Simulation summary

CsSb3Te2 [Cm] by r2SCAN+rVV10 with independent particles and HSE06's gap, at long wavelengths -> IPA birefringence Δn(0) in the static limit 1.410, long-wavelength refractive index (IPA) 4.62
CuGaO2 [Pna21] by r2SCAN+rVV10 with independent particles and HSE06's gap, at long wavelengths -> IPA birefringence Δn(0) in the static limit 0.107, long-wavelength refractive index (IPA) 2.25